Compound & Space group & Case & Functional & Result \\
\hline
ZrV15P64 & C2, No. 5 & - & r2SCAN & net spin moment 0.01 μ_B/atom \\
SrZn7O8 & Cm, No. 8 & - & HSE06 & net spin moment 0.00 μ_B/atom \\
Ca7PbTi8O24 & I-4m2, No. 119 & - & HSE06 & ΔHf -3.14 eV atom⁻¹ \\
KAu2Cd4 & I4/mmm, No. 139 & neutral vacancy on the cadmium sublattice, cadmium-rich environment & r2SCAN & E_form 0.20 eV \\